Simulation summary

compound, case, method, r(Ge–F) for the bond made in the reaction [angstrom], MBO(Ge–F) for the bond formed during the reaction
product complex for the gas-phase ligand-exchange reaction TaF5 + GeH4 → TaHF4 + GeH3F, S = 0, ωB97X-D3(BJ), 1.81, 0.68